DFT-HSE06 gives Ga$_2$Al$_2$NPAs$_2$ [C2] an alloy formation enthalpy from the I-42m parent compounds Ga$_4$NPAs$_2$ and Al$_4$NPAs$_2$ of -1.699 meV/atom.